First-principles data

Tl₄MoF₇ (space group C2/m) was studied in r2SCAN+U, where its mean spins with what they induce (Mo) equals 3 μB.

Within DFT-r2SCAN, CsCr₃S₃ (space group P6₃/m) is found to have a mean spins with what they induce (Cr) of 3.44 μB.

CoRhSb2 (space group Pnnm) was studied in DFT-r2SCAN, where its mean spins with what they induce (Co) equals 0.70 μB.

Ti₂RuAl₃ (space group P6₃/mmc) was studied in DFT-r2SCAN, where its mean spins with what they induce (Ti) equals 0.31 μB.

VIrGa (space group P-62m) was studied in DFT-r2SCAN (remark: With all its spins parallel, the crystal lies 22 meV per spin above this order in r2SCAN, which is far less than in the model. So its spins don't follow the model, and none of these values can be relied on), where its mean spins with what they induce (V) equals 0.64 μB.

Within r2SCAN+U, Eu₂Pd₂In (space group C2/c) is found to have a mean spins with what they induce (Eu) of 7.14 μB.

RuTa₂O₇F (space group Cmmm) was studied in DFT-r2SCAN, where its mean spins with what they induce (Ru) equals 2.31 μB.

InRuF₆ (space group R-3) was studied in DFT-r2SCAN, where its mean spins with what they induce (Ru) equals 1 μB.

Within r2SCAN+rVV10, CsCrP2Se2S5 (space group C2) is found to have a mean spins with what they induce (Cr) of 3 μB.

InSnMoO6 (space group P42nm) was studied in r2SCAN+U, where its mean spins with what they induce (Mo) equals 1 μB.

RbNiI₃ (space group P6₃/mmc) was studied in r2SCAN+U+rVV10, where its mean spins with what they induce (Ni) equals 2 μB.

Within DFT-r2SCAN, PdSb₂O₆ (space group P4₂/mnm) is found to have a mean spins with what they induce (Pd) of 1.92 μB.

Within r2SCAN+U, EuAg₂GeSe₄ (space group I222) is found to have a mean spins with what they induce (Eu) of 6.99 μB.

Within DFT-r2SCAN, MgFeCr₄O₈ (space group Cm) is found to have a mean spins with what they induce (Fe) of 3.89 μB.

KCuFeS₂ (space group I-4m2) was studied in DFT-r2SCAN, where its mean spins with what they induce (Fe) equals 4 μB.

Within DFT-r2SCAN, Sc2IrAl3 (space group P63/mmc) is found to have a mean spins with what they induce (Sc) of 0.13 μB.